[r2SCAN+rVV10] (110)-oriented silicon with hydrogen surface termination outside the reaction site, band of the bend of SiH bonded to three Si (2 modes per cell) at the reacting site after the step GeH4(g) → GeH3* + H* (at two bonded surface atoms (bare Si and bare Si)), computational cell 1.3 nm² in area (remark: the product may have lower forms): ω_harm (lowest mode of the band) = 625 1/cm, highest harmonic normal-mode frequency within the band = 636 1/cm
[r2SCAN+rVV10] α-cristobalite SiO2(101) with 4.9 single silanols per nm², band of the antisymmetric deformation of CH3 bonded to Si (4 modes per cell) at the reacting site after the step O-H* + SiMe3Cl → O-SiMe2Cl* + CH4, 1.6 nm² cell (remark: such values missed their lab check in r2SCAN+rVV10; the product may have lower forms): ω_harm (lowest mode of the band) = 1430 1/cm, highest harmonic normal-mode frequency within the band = 1446 1/cm, harmonic wavenumber for polarization perpendicular to the surface = 1442 1/cm, ω_harm (E ∥ surface) = 1435 1/cm